W2TiSi2C5 in R3m; PET-MAD-S 1.6 (machine-learned potential); isotropic shear modulus μ (Hill approximation): 96.49 GPa; aggregate Young's modulus Y (VRH): 250.5 GPa; c11: 328.9 GPa; c12: 112.6 GPa; c13: 142.4 GPa; c33: 433.4 GPa